Simulation summary

We ran r2SCAN meta-GGA on Bi on Al's site in luzonite Ga3AlAs4 (an ordered alloy) and found that its Bader charge of the Bi atom (defect charge +2) is 0.61 e, its Bader charge of the Bi atom (defect charge +1) is 0.66 e and its Bader charge of the Bi atom (defect charge 0) is 0.70 e.

We ran r2SCAN meta-GGA on Bi on Y's site in rhombohedral YOF [R-3m] and found that its Bader charge of the Bi atom (defect charge +2) is 2.59 e, its Bader charge of the Bi atom (defect charge +1) is 2.24 e and its Bader charge of the Bi atom (defect charge 0) is 2.04 e.